Calculated properties

otherwise H-saturated Si(110) surface, band of the antisymmetric Ge-H stretch of GeH3 bonded to Ge (2 modes per cell) at the reacting site after the step GeH4(g) → GeH3* + H* (at two bonded surface atoms (bare Ge and bare Ge)), computational cell 1.3 nm² in area | DFT-PBEsol (remark: not checked against measurements; the product may have lower forms) | out-of-plane IR intensity per cell 1.1 km/mol
IrO2 [P42/mnm], Bi migration by the vacancy mechanism, on Ir's site, paired with a vacancy of Ir | PBEsol on r²SCAN geometries (remark: not checked against measurements; activation energies built on it missed their lab check) | diffusion barrier along [001] 4.81 eV | upper bound on the 3D migration barrier 4.81 eV | highest transition-state energy among the impurity hops, referenced to the ground-state impurity–vacancy complex 2.95 eV
amorphous ZrO₂ film on amorphous Al₂O₃, O atom (bonded to 4 Zr at 2.11 to 2.36 Å; 2.2 Å from the defect's centre; 5.9 Å into the amorphous ZrO2 from the interface) at an O vacancy (charge +1; spin moment 1 μB; 5.6 Å into the amorphous ZrO2 from the interface) in a stack | PBEsol ΔSCF on HSE06 geometries (remark: atoms' shifts narrowly missed their lab check; one small model of the interface; the mean of any spin-split line; includes a wider rearrangement of the stack) | O 1s BE shift (reference: mean peak position inside the amorphous ZrO₂, defect absent) 0.58 eV
gaseous SbCl2(NEtMe), name: dichloro(ethylmethylamido)antimony | ωB97X-D3(BJ) | zero-point vibrational energy 3.094 eV
nitrogen vacancy with an added oxygen atom near the interface of Si₃N₄ deposited on the polar faces of GaN, 1.5 Å deep in a-Si₃N₄ on Ga-face GaN (0001), interface 1 | DFT (r2SCAN) (remark: one site in one model; the defect moves or rebonds away from this site; not checked against measurements) | binding energy with respect to atomic O (positive = exothermic binding), q = +1 → +1 7.95 eV | binding energy with respect to atomic O (positive = exothermic binding), q = 0 → 0 7.36 eV | binding energy with respect to atomic O (positive = exothermic binding), q = -1 → -1 7.35 eV | binding energy relative to an isolated O atom (positive if bound) with the Fermi level at the valence band maximum of GaN 7.95 eV | binding energy relative to an isolated O atom with the Fermi level at midgap of GaN (positive = bound) 7.95 eV | oxygen binding energy referenced to the isolated atom in the n-type limit (Fermi energy at the CBM of GaN, positive if favorable) 7.35 eV
amorphous phase of In-Ga-Zn-O with 4:1:1 cation stoichiometry, O atom (neighbours In at 2.13 Å (which has 5 O), In at 2.16 Å (5 O), In at 2.29 Å (6 O), In at 2.49 Å (6 O); 3.67 Å from the defect) at an O vacancy holding one H (charge +1; as H on metal; the missing O was bonded to 3 In; nearest metals In at 2.1 Å, In at 2.2 Å, In at 2.9 Å, In at 3.7 Å and In at 3.7 Å) | LAK on r²SCAN geometries (remark: such values missed their lab check; a learned potential made the glass) | ¹⁷O quadrupolar coupling constant C_Q -1.86 MHz | electric field gradient asymmetry parameter 0.19
β-Si₃N₄(101̄0) with 3.0 HBr/nm² adsorbed on the bare surface, periodic surface cell, 1.32 nm² in area | r²SCAN+rVV10 (remark: a rebuilt layer, which a real surface needn't reach) | mean Bader charge of added Br bonded to 1 Si -0.73 e | mean Br-Si bond length for added Br bonded to 1 Si 2.222 angstrom
aqueous-phase oxidation by the ClO⁻ anion of the Si–H bond in SiGe modeled as a Si(GeH₃)₃–H cluster, reactants plus 3 explicit H2O, etchant conc. 1 M, multistep oxidative route | r²SCAN-D4/SMD//B3LYP-D4 (remark: this method missed its lab check; only the oxidant's O transfer was searched, and its Cl transfer may be much faster) | Gibbs free energy barrier at 25 °C (largest rise from the reactants or any preceding minimum) 50.8 kJ mol⁻¹ | log10(k_Eyring/s⁻¹) per bond at 25 °C with 1 mol/L etchant 3.9
thermal ALD of ZrAl3 on Al-terminated D023-ZrAl3(110) from ZrCl4, then AlCl3, then H2, doses: 10 Pa for 2 s then 100 Pa for 10 s then 100 Pa for 10 s, with 5 s purges | a mean-field microkinetic model on optB88-vdW//rev-vdW-DF2 (worse than guessing on published processes) (remark: this model missed its lab check; no growth of ZrAl3, with solid ZrCl2 favoured; that may be false, as this functional puts deposition too far uphill; not yet steady) | net areal density of Al atoms added per cycle at 100 °C -0.026 atoms/nm² | net areal density of Zr atoms added per cycle at 100 °C 0.00 atoms/nm²
gaseous PdCl2(cod), name: dichloro(1,5-cyclooctadiene)palladium | r²SCAN-D4//ωB97X-D3(BJ) (remark: not checked against measurements) | vertical ionisation energy (VIE) 8.59 eV | adiabatic ionization energy 8.36 eV | vertical electron affinity 1.16 eV | electron affinity (adiabatic, anion rearranged) 1.65 eV | vertical detachment energy of the rearranged negative ion 3.05 eV
splitting of SiH₃CH₃* into CH₃* and SiH₃* on the silicon-terminated (111) face of NiSi₂ already carrying 9.5 adsorbed chlorine atoms per square nanometer, slab area 1.15 × 10⁻¹⁴ cm² per cell | RPBE//rev-vdW-DF2 (remark: not checked against measurements; the surface itself rearranges; the layer rearranges into a higher form than its reference, and a lower one may exist) | ΔE_rxn (species adsorbed separately) 2.57 eV
the aqueous cleavage of the Si-N bond of Si(OH)F2-NHSiH3 (a cluster model of silicon nitride) by H3PO4 with H3O⁺, 3 further explicit waters, etchant at 1 mol/L, its parts already together, associative path | B3LYP-D4/C-PCM (remark: this method missed its lab check; ωB97M-V's Si-N barriers are far below those from measured etch rates) | free-energy increase ΔG at 25 °C between the two states identified by ωB97M-V as setting the barrier 47.8 kJ mol⁻¹
P21/c ZrO₂ co-doped with 6.25% Y on the cation sublattice and 3.12% H on the anion sublattice, fully relaxed, single Zr₃₀Y₂O₆₂H₂ SQS | r²SCAN+rVV10 | effective number of nearest neighbors of H 2.9 | mean H bond length 2.139 angstrom
beryllium- and germanium-codoped wurtzite GaN, with 25% and 25% of cation sites occupied, respectively, fully relaxed, single Ga₂₄Be₁₂Ge₁₂N₄₈ SQS | DFT-PBEsol (remark: not checked against measurements) | cell length a 3.082 angstrom | unit-cell parameter c 5.025 angstrom
W(110)/m-HfO₂(010)/W(110) MIM structure with 5.6 added oxygen atoms per nm², O atom (bonded to 2 W at 2.04 to 2.11 Å and 1 Hf at 2.05 Å; 3.6 Å from the defect's centre; 1.6 Å into the monoclinic HfO2(010) from the electrode's outer plane) at H on O's site (1.8 Å into the monoclinic HfO2(010) from the electrode's outer plane) in a stack | PBEsol ΔSCF on r²SCAN geometries (remark: atoms' shifts narrowly missed their lab check; one small model of the interface; includes a wider rearrangement of the stack) | O 1s chemical shift relative to the same atom in the absence of the defect -1.03 eV | initial-state term of ΔE_B(O 1s) relative to the same atom in the defect-free model -0.79 eV | final-state contribution to the O 1s core-level shift relative to the same atom without the defect -0.24 eV
2H-AlN, (Li(Al)–S(N)) defect complex, charge -1, atom: Al with 3 N at 1.86 to 1.87 Å and 1 S at 2.18 Å, 2.2 Å from the defect | r²SCAN ΔSCF (remark: such values missed their lab check, which had only other elements) | Al 2p core-level shift (CLS) referenced to the ideal bulk crystal -0.33 eV | initial-state contribution to the Al 2p core-level shift relative to the perfect crystal -0.22 eV | core-hole screening component of the aluminum 2p XPS chemical shift vs. the defect-free crystal -0.11 eV